DFT results

Crystal	Symmetry	System	Functional	Remark	Density of states within about 0.2 eV of the Fermi level [states/eV per atom]
AgAlY(11-20) surface	P-6m2	d_slab = 4.6 Å	r2SCAN meta-GGA	doubtful: the cells may differ in a second way, such as a distortion that only some of them made, so their differences needn't come from the stated change	0.862
CaCu6Y2(10-10) surface	P6/mmm	d_slab = 12.5 Å	AM05	doubtful	0.633
AuNiSn2(1 0 0) surface	Pmmn	d_slab = 3.8 Å	HSE06 hybrid DFT	-	0.520
Ir5TaW4(1 1 0) surface	P4/mmm	d_slab = 3.9 Å	DFT (PBEsol)	-	0.953